InSb3S6 in P21/m | r2SCAN + SOC (remark: The undoped crystal's own electrons and holes change the coefficient by 10 μV/K or more up to 10¹⁸ per cm³ at 900 K, and the second set's often at heavier doping and lower temperature too. Those values hang on the gap, and on giving electrons and holes the same relaxation time. r2SCAN usually makes a gap too narrow. HSE06 gives these bands a gap of 1.73 eV) | σ/τ at zero doping and T = 600 K 3.7e-05 ×10¹⁸ per Ω m s
Sr2MgP2 in Cmc21 | HSE06 + SOC | intrinsic σ/τ along the a axis at 900 K 5.4e-05 ×10¹⁸ per Ω m s | undoped conductivity σ along lattice vector b divided by scattering time τ at 900 K 1.4e-05 ×10¹⁸ per Ω m s | intrinsic electrical conductivity in the c direction divided by the relaxation time at 900 K 1.8e-05 ×10¹⁸ per Ω m s